{"formula": "dicobalt hexacarbonyl tert-butylacetylene adsorbed on Mo(110), with half a layer of O in threefold hollows (2×1)", "case": "associative (non-dissociative) adsorption at 0.55 nm⁻²", "xc": "rev-vdW-DF2", "remark": "at best metastable, as a reacted form is lower in r2SCAN+rVV10", "shortest bond from adsorbate C to surface Mo [angstrom]": 2.09}